Computed values

* wurtzite gallium nitride, sulfur dopant on a nitrogen site: DD-RSH-CAM distance between S and its nearest neighbor Ga in the +1 charge state 2.25 Å, magnitude of the S displacement from its lattice site for defect charge +1 0.05 Å